First-principles data

Q: What does r2SCAN give for Mg3Pd4In4 intermetallic (Immm, orthorhombic)?
A: The real part of the dielectric function at 633 nm is -16 and the imaginary part of the dielectric constant at a wavelength of 633 nm is 16.

Q: What does r2SCAN give for SrGaGe (P63/mmc)?
A: The real part of the dielectric function at 633 nm is 9.2 and the imaginary part of the dielectric constant at a wavelength of 633 nm is 13.

Task: estimate the r2SCAN result for LaMg4Ag2 intermetallic (Cmmm, orthorhombic).
Answer: real part of the dielectric function at 633 nm -15 and imaginary part of the dielectric constant at a wavelength of 633 nm 13

Task: estimate the r2SCAN result for zirconium nickel germanide (Zr2Ni2Ge) (C2/c, monoclinic).
Answer: real part of the dielectric function at 633 nm -2.6 and imaginary part of the dielectric constant at a wavelength of 633 nm 18

Task: estimate the r2SCAN+rVV10 result for Hf4BTe5 (C2/m).
Answer: real part of the dielectric function at 633 nm 6.1 and imaginary part of the dielectric constant at a wavelength of 633 nm 9.1

Q: What does r2SCAN give for Au6ZnGa2 (C2/m)?
A: The real part of the dielectric function at 633 nm is -22 and the imaginary part of the dielectric constant at a wavelength of 633 nm is 16.

Task: estimate the r2SCAN result for magnesium iridium zinc germanide (MgIr4Zn2Ge) (P4/mmm, tetragonal).
Answer: real part of the dielectric function at 633 nm 2.9 and imaginary part of the dielectric constant at a wavelength of 633 nm 14

Task: estimate the r2SCAN result for copper phosphide (Cu3P) (P-3m1, trigonal).
Answer: real part of the dielectric function at 633 nm 2.2 and imaginary part of the dielectric constant at a wavelength of 633 nm 26

Q: What does r2SCAN give for NiPt5Ag2 intermetallic (I4/mmm, tetragonal)?
A: The real part of the dielectric function at 633 nm is -16 and the imaginary part of the dielectric constant at a wavelength of 633 nm is 24.

Q: What does r2SCAN give for CaAu2Sn3 (C2/m)?
A: The real part of the dielectric function at 633 nm is -5.9 and the imaginary part of the dielectric constant at a wavelength of 633 nm is 25.

Q: What does r2SCAN give for Ir3Ge2 (Cmcm)?
A: The real part of the dielectric function at 633 nm is 10 and the imaginary part of the dielectric constant at a wavelength of 633 nm is 20.

Task: estimate the r2SCAN+rVV10 result for Po1 S1 Zr1 (P3m1, trigonal).
Answer: real part of the dielectric function at 633 nm 3.9 and imaginary part of the dielectric constant at a wavelength of 633 nm 6.6